{"formula": "CuGaAlPN4", "sg": "I-4", "xc": "r²SCAN", "magnetic moment [μ_B/atom]": 0.00}
{"formula": "NiSbAs", "sg": "Pbca", "xc": "r²SCAN", "magnetic moment [μ_B/atom]": 0.00}
{"formula": "GeTeSe4", "sg": "Cmcm", "xc": "r2SCAN+rVV10", "magnetic moment [μ_B/atom]": 0.00}
{"formula": "InGe3N5", "sg": "P21/c", "xc": "r²SCAN", "magnetic moment [μ_B/atom]": 0.00}